Simulation summary

1. Pt<sub>4</sub>Co<sub>2</sub>CuFe<sub>2</sub> (C2/m): EAM (force field) G<sub>Hill</sub> 51.64 GPa, Hill Young's modulus E<sub>H</sub> 143.0 GPa, highest phonon frequency at q = 0 for the cell used in the calculation 246.8 cm⁻¹, energy of mixing ΔE<sub>mix</sub> (reference states: Fe<sub>3</sub>Co<sub>2</sub>Pt<sub>4</sub> and Cu<sub>3</sub>Co<sub>2</sub>Pt<sub>4</sub>, both in space group C2/m) 6.565 meV/atom, Poisson's ratio from the Hill-averaged bulk and shear moduli 0.384, aggregate compressional wave velocity V<sub>P</sub> 4.176 km/s
2. GaZn<sub>2</sub>LaGe (Cmme), nickel at the germanium position, 1 in 6: r2SCAN average DOS within approximately ±0.4 eV of the Fermi level 0.279 states/eV per atom
3. KCl<sub>2</sub> (C2/m), (010)-oriented surface, 4.3 Å film: HSE06 computed minimum direct band gap 4.298 eV
4. HfZrC (P3m1): SevenNet-l3i5 (machine-learned potential) cell volume per atom 17.4 Å3/atom
5. CoRh<sub>2</sub>Mo (I4/mmm): LDA net spin moment 0.32 Bohr magnetons per atom
6. Mn<sub>2</sub>LaSiN (Cmcm): PBEsol (remark: not the ground state) cell volume per atom 14.0 Å3/atom
7. ordered Hg<sub>0.25</sub>Zn<sub>0.75</sub>S (Pmn2<sub>1</sub>), indium at the zinc position (site 1 of 2), 1 in 12: r2SCAN a-axis length 7.857 Å, b-axis lattice constant 6.805 Å, cell length c 6.473 Å, ⟨d<sub>NN</sub>⟩ (dopant site, 4-fold coordination) 2.490 Å, atomic volume change ΔΩ/Ω<sub>0</sub> 3.029 %
8. SnHgLi<sub>2</sub>S<sub>3</sub>Te (Cm): SG4 electron effective mass m* 0.17 m_e
9. PdLaMg (P-62m), (10-10)-oriented surface, 19.8 Å film: r2SCAN+SOC computed VBM–CBM gap 0.00 eV
10. Cu<sub>5</sub>AgNi (I4mm), (100)-oriented surface, 6.6 Å film: HSE06 (remark: doubtful) electron work function 4.21 eV
11. NaBTiO<sub>4</sub> (I-4): r2SCAN+D3(BJ)-ATM computed VBM–CBM gap 4.57 eV
12. Pd<sub>9</sub>Hf<sub>2</sub>Mg (P4/mmm), zinc at the palladium position (site 2 of 4), 1 in 18: rev-vdW-DF2 average DOS within approximately ±0.4 eV of the Fermi level 0.298 states/eV per atom
13. Ca2MgO3 (P-3m1): r2SCAN+D3(BJ) cell volume per atom 12.1 Å3/atom
14. ordered Rb<sub>0.5</sub>K<sub>0.5</sub>AgTe (P-3m1), (11-20)-oriented surface, 7.1 Å film: WC E<sub>vac</sub> − E<sub>CBM</sub> 2.70 eV
15. trigonal InNa<sub>3</sub>Cl<sub>6</sub>, sulfur at the chlorine position, 1 in 24: r2SCAN+rVV10 net spin magnetization integrated over the cell 1 μ_B, maximum site-projected spin moment 0.698 μ_B
16. Nb<sub>3</sub>S<sub>4</sub> (P6<sub>3</sub>/m): PBEsol+DMFT max. long-lived d moment (PM state) 0.105 μ_B, largest instantaneous d-shell magnetic moment 1.657 μ_B
17. MnMg<sub>2</sub>I<sub>6</sub>, neutral vacancy on the magnesium sublattice in a sheet, 36-atom cell, from the pure elements: r2SCAN+rVV10 (remark: doubtful: it includes the strain energy of another functional's geometry) defect formation energy 4.78 eV
18. NiIr<sub>7</sub>Fe<sub>4</sub> (P-3m1): LDA average DOS within approximately ±0.4 eV of the Fermi level 1.218 states/eV per atom, degree of spin polarisation around E<sub>F</sub> 5.28 %, maximum site-projected spin moment 2.408 μ_B
19. Y<sub>2</sub>GeCl<sub>2</sub> (R-3m), neutral hydrogen at an interstitial site, 35-atom cell, from the pure elements: PET-OMat-S+D3(BJ) (machine-learned potential) defect formation energy 0.13 eV
20. SrGeOSe<sub>2</sub> (P2<sub>1</sub>2<sub>1</sub>2<sub>1</sub>), (100)-oriented surface, 9.3 Å film: HISS computed minimum direct band gap 3.212 eV [measured: bulk SrGeOSe2 (orthorhombic, P212121): band gap 3.16 eV]
21. Mg2YSi2 (P2/m), Sb substituting for Si, 1 in 12: mBEEF average DOS within approximately ±0.4 eV of the Fermi level 0.313 states/eV per atom
22. ordered Ga<sub>0.75</sub>Al<sub>0.25</sub>As (P3m1), tellurium at the arsenic position (site 6 of 8), 1 in 24: BEEF-vdW (remark: doubtful: it includes the strain energy of another functional's geometry) ΔE<sub>sub</sub> 0.76 eV
23. CsCl-type AlDy, (110)-oriented surface, 5.0 Å film: BEEF-vdW average DOS within approximately ±0.2 eV of the Fermi level 3.630 states/eV per atom, degree of spin polarisation around E<sub>F</sub> -83.04 %, maximum site-projected spin moment 4.433 μ_B
24. Pt (platinum): WC average DOS within approximately ±0.2 eV of the Fermi level 1.847 states/eV per atom, Fermi velocity averaged over the Fermi surface 4.151 10⁵ m/s
25. MgCrO<sub>4</sub> (magnesium chromate) (C2/m): r2SCAN computed widest band gap in the vicinity of the Fermi level 2.640 eV, computed ε(lowest unoccupied) − ε(highest occupied) 2.640 eV
26. VCdO<sub>3</sub> (Pnma): PBEsol maximum site-projected spin moment 0.741 μ_B
27. PbCa (P4/mmm), (110)-oriented surface, 5.0 Å film: PBEsol average DOS within approximately ±0.2 eV of the Fermi level 0.588 states/eV per atom
28. Ga<sub>2</sub>Ge<sub>2</sub>O<sub>7</sub> (P2<sub>1</sub>/c), (010)-oriented surface, 14.6 Å film: vdW-DF3-opt1 IP 7.93 eV
29. CdAuRbS<sub>2</sub> (Pcca), (001)-oriented surface, 13.9 Å film: HSE06 computed VBM–CBM gap 1.23 eV [measured: bulk CdAuRbS2 (orthorhombic): band gap 2.81 eV]
30. Sc<sub>2</sub>SbTe (R-3m), (11-20)-oriented surface, 4.1 Å film: HISS electron work function 3.48 eV
31. AlMo<sub>4</sub>Si<sub>3</sub>Ge<sub>4</sub> (Imm2): r2SCAN cell volume per atom 14.4 Å3/atom
32. NbZr<sub>3</sub>Hf<sub>2</sub>N<sub>6</sub> (P4mm), carbon at the nitrogen position (next to 1 Hf and 5 Zr), 16.7% C: vdW-DF3-opt2 average DOS within approximately ±0.4 eV of the Fermi level 0.292 states/eV per atom